{"formula": "Ti2Al", "sg": "P-62m, No. 189", "xc": "r2SCAN meta-GGA", "average DOS within approximately ±0.2 eV of the Fermi level [states/eV per atom]": 0.583, "ħω_p (directional average) [eV]": 2.584, "in-plane Drude plasma frequency [eV]": 2.665, "unscreened plasma frequency along c [eV]": 2.415, "direction-averaged resistivity scaling figure of merit (ρ0λ) [10⁻¹⁶ Ω m²]": 22.05, "basal-plane ρλ [10⁻¹⁶ Ω m²]": 23.64}
{"formula": "fluorite-type cobalt disilicide", "xc": "r2SCAN meta-GGA", "average DOS within approximately ±0.2 eV of the Fermi level [states/eV per atom]": 0.325, "average vF [10⁵ m/s]": 7.856, "ħω_p (directional average) [eV]": 6.550, "direction-averaged resistivity scaling figure of merit (ρ0λ) [10⁻¹⁶ Ω m²]": 9.334, "measured": "plasma energy = 5.8 eV (optical)"}